| Formula | Space group | System | Theory | Remark | Ionization potential [eV] | observed |
|---|---|---|---|---|---|---|
| K<sub>2</sub>CaSn<sub>2</sub>S<sub>4</sub> | C2/m | (100) surface plane, 6.5 Å thick film | TM | - | 4.14 | - |
| CaPS<sub>3</sub> | - | neutral vacancy on the Ca sublattice (VCa) in a sheet, 40 atoms per supercell | r2SCAN | doubtful | 6.99 | - |
| Fr<sub>2</sub>VOF<sub>5</sub> | I4mm | (100) surface plane, 12.7 Å thick film | HSE06 | - | 8.73 | - |
| Hf<sub>2</sub>Zr<sub>3</sub>S<sub>7</sub>Se<sub>3</sub> | Cm | free-standing 2D crystal, layer count 2 | MS0 | - | 6.21 | - |
| Al<sub>2</sub>BAs<sub>3</sub> | Imm2 | (010) surface plane, 17.1 Å thick film | PBEsol | - | 4.62 | - |
| Rb<sub>2</sub>PdH<sub>2</sub> | I4/mmm | (001) surface plane, 12.7 Å thick film | r2SCAN | - | 1.86 | - |
| IrPS<sub>3</sub>Se | C2/m | free-standing 2D crystal, layer count 2 | LDA | - | 5.78 | - |
| TlCdInBr<sub>6</sub> | - | (11-20)-oriented slab, thickness ≈ 10 Å | HSE06 | - | 7.54 | - |
| In2AlN3 | I-4m2 | (100) surface, 5.1 Å film | PBEsol | - | 5.14 | - |
| cubic boron monoarsenide | - | (110) surface plane, 11.8 Å thick film | LDA | - | 5.36 | - |
| Hf3Zr2Se10 | C2/m | sheet, 1 layer | rVV10 | - | 5.70 | - |
| Mg<sub>2</sub>SeI<sub>2</sub> | P-3m1 | free-standing 2D crystal, 1L nanosheet | r2SCAN | - | 6.43 | - |
| CaCuBi | - | (110) film, about 9 Å thick | r2SCAN | - | 3.28 | - |
| ScNb<sub>2</sub>O<sub>6</sub> | P2<sub>1</sub>/c | (010) surface plane, 9.5 Å thick film | r2SCAN | - | 4.71 | - |
| Pb2SeTe | Pmn21 | (110) surface, 12.6 Å film | HSEsol | - | 4.93 | - |
| LaHfSbO<sub>6</sub> | P312 | (11-20) surface plane, 10.8 Å thick film | HSEsol | - | 7.89 | - |
| LaCO | C2/m | (010) surface plane, 4.0 Å thick film | PBEsol | - | 4.94 | - |
| ScInZnSe<sub>3</sub> | P2<sub>1</sub>/m | (001) surface plane, 9.7 Å thick film | PBEsol | - | 5.09 | - |
| KAgC<sub>2</sub> | P4/mmm | (110) surface plane, 9.0 Å thick film | r2SCAN+rVV10 | - | 5.26 | - |
| HfSn<sub>2</sub>Se<sub>6</sub> | R-3 | free-standing 2D crystal, 1L nanosheet | HSE06+D3 | - | 6.72 | - |
| SrBiO2Br | P21/m | (110) surface, 10.8 Å film | mBEEF | - | 6.33 | - |
| In<sub>2</sub>Ga<sub>3</sub>Sb<sub>5</sub> | I-4m2 | (100) surface plane, 4.4 Å thick film | PBEsol+D3 | - | 4.66 | - |
| tin(II) oxide | P2<sub>1</sub>2<sub>1</sub>2<sub>1</sub> | (010) surface plane, 13.6 Å thick film | PBEsol | - | 5.00 | SnO (P4/nmm): ionisation energy 4.65 eV (film, p-type, measured in air, photoelectron spectroscopy in air) |
| InMnF<sub>3</sub> | C2/m | (100) surface plane, 21.6 Å thick film | HSE06 | not the ground state | 5.88 | - |